DFT (r2SCAN) run on amorphous In-Ga-Zn-O (In:Ga:Zn = 4:2:3), Ga atom (bonded to 5 O; to 4 O without the defect; 3.45 Å from the defect) at an O vacancy holding one H (charge +1; as H on metal; the missing O was bonded to 2 In and 1 Zn; nearest metals In at 2.0 Å, Zn at 2.1 Å, In at 2.1 Å, Ga at 3.5 Å and In at 3.5 Å) (remark: not checked against measurements; a learned potential made the glass; without the cell's charged background, about 0.2 eV higher per unit of positive charge; with the core hole its sign may differ) finished: initial-state Ga 1s core-level binding energy shift relative to the Ga average in the defect-free film = 0.03 eV, initial-state Ga 1s core-level binding energy shift relative to the same atom in the defect-free structure = 0.00 eV